crystal  space group  case  functional  computed band gap [eV]
Ti2SrCaO6  Amm2, #38  -3% equibiaxial strain in (001)  PBE0  4.4